DFT results

crystal & symmetry & case & method & result \\
\hline
Co2 Hg9 K1 & P6/mmm & +1% strain applied along the [1$\bar{1}$00] axis & PBE & cell length a 9.145 Å; c-axis lattice parameter 4.213 Å; crystallographic density D$_{x}$ 10.77 g/cm³; mean distance to the closest neighbouring atom 2.875 Å; shortest Co nearest-neighbour distance 2.628 Å; longest Co–X distance (X = first-shell neighbor) 2.946 Å \\
As1 Au2 Na4 Sb1 & Amm2 & biaxial ε$_{∥}$ = +1.5%, (100) plane & PBE & cell length a 5.880 Å; cell length b 9.297 Å; c-axis lattice parameter 7.424 Å; crystallographic density D$_{x}$ 5.586 g/cm³; mean distance to the closest neighbouring atom 2.856 Å; shortest Au nearest-neighbour distance 2.533 Å \\